Simulation summary

Crystal & Symmetry & Method & Remark & ΔE_mix vs. P2/m Li₂ThGeSe₄ and P2/m Li₂ThGeS₄ [meV atom⁻¹] \\
\hline
Li2ThGeSe3S & Pm & revTPSS & doubtful: it includes the strain energy of another functional's geometry & -6.289 \\